First-principles data

compound  symmetry  system  theory  remark  result
tetragonal CuAl2  I4/mcm  freestanding 0.99-nm-thick (110)-oriented thin film, ordered hydrogen adsorption at 4.9 atoms/nm² on the upper face of a slab of 9 atomic planes, each side ending in Al initially 1.35 Å from the Al plane beneath, conduction along [001] at 300 K  RPBE on rescaled r2SCAN geometries  not checked against measurements  ballistic conductance per unit width G/W 8.61 G₀/nm; ballistic conductance normalised to cross-sectional area 0.661 ×10¹⁵ S/m²; bulk-normalized ballistic conductance per area 0.585; σ/σ_bulk in the constant relaxation time approximation with τ = τ_bulk 0.367; ballistic conductance normalized to the clean-film value in the same crystallographic direction 0.733
free pair of neutral vanadium and germanium atoms  -  collision treated classically, repulsive wall only, lowest state found, as a function of relative translational energy  scalar-relativistic LDA  not checked against measurements  transport cross section at 100 eV 3.61 Å²; transport cross section at 300 eV 2.21 Å²; transport cross section at 1000 eV 1.12 Å²; transport cross section at 3000 eV 0.572 Å²
a vacancy of O at the 180° domain wall on (010) in polar orthorhombic (Pca21) HfO2  -  with the tetragonal pattern kept and the polar layers in register, at -1% biaxial strain across the polar axis, charge +2, defect at (0.25, 0.75, 0.25) of the non-polar parent's cell, 3-fold O site, one defect per 53 Å² of wall, wall moving with oxygen staying in its cation tetrahedron  LDA on r2SCAN+rVV10 geometries  not checked against measurements; the wall slides freely from some places; uncorrected for its images' field, which can attract the wall  largest overall uphill energy for the domain wall to get past the defect, easier of the two directions 0.829 eV; overall DW propagation barrier across the defect site (harder direction) 0.852 eV
low-density amorphous InGaZnO4 (mass density 5.24 g/cm³) containing an H_i defect  -  q = -1, hydroxyl site: O coordinated by Zn (2.01 Å), Zn (2.06 Å), In (2.45 Å), next O 1.92 Å away from H  r2SCAN  a learned potential made the glass; this method's wavenumbers just missed their lab check  harmonic O–H stretch wavenumber 3508 cm-1; O–H bond distance 0.975 angstrom; q_Bader(H) 0.58 e
oxidative addition reaction RhCl(CO) + SiH2Cl2 → Rh(SiH2Cl)Cl2(CO) in the gas phase  -  -  ωB97X-D3(BJ)  -  Hirshfeld (stockholder) charge of rhodium in the product 0.35 e
monoclinic (P21/c) ZrO2 with Si on 12.5% of the cation sites, with the dopants filling adjacent cation planes in turn, normal to the polar phase's c axis  -  stress-free, Zr28Si4O64 cell  r2SCAN+rVV10  the monoclinic phase is strongly distorted  β 98.7 deg; volume/cation 34.25 Å3
alpha-Al2O3  R-3c  Fe_{i} center, charge 0, spin 1, about S6 symmetry, nucleus: Al with 6 O at 1.85 to 1.98 Å, 2.79 Å from the atom with the most spin, mean of 6 alike  HSE06  the isotropic part lacks core polarization  ²⁷Al isotropic hyperfine coupling constant -1.13 MHz; ²⁷Al anisotropic hyperfine constant b (A∥ = a + 2b) 0.86 MHz
SiO2 on 4H-SiC(0001) and (000-1)  -  C vacancy with 3 N in place of 3 Si beside it (charge -3; 3.8 Å into the 4H-SiC from the interface at the Si face (0001) of 4H-SiC; nearest its centre are N at 0.9 Å, C at 2.0 Å and Si at 2.0 Å) in a stack  PBEsol on HSE06 geometries  atoms' shifts narrowly missed their lab check; one small model of the interface; includes a wider rearrangement of the stack; atoms move off their sites  change in initial-state C 1s binding energy caused by the defect at one atom 2.0 Å from its centre 2.24 eV; change in initial-state Si 2p binding energy caused by the defect at one atom 2.0 Å from its centre -1.04 eV; change in initial-state C 1s binding energy caused by the defect at one atom 2.9 Å from its centre -0.26 eV; defect-induced chemical shift of the carbon 1s binding energy (initial state, one atom, lower-valued of 2 environments at 3.1 Å from the defect centre) -0.05 eV; defect-induced C 1s BE shift without final-state effects (one atom 3.1 Å from the defect center, higher signed value of the 2 site types there) 0.28 eV; change in initial-state C 1s binding energy caused by the defect at one atom 3.2 Å from its centre -0.25 eV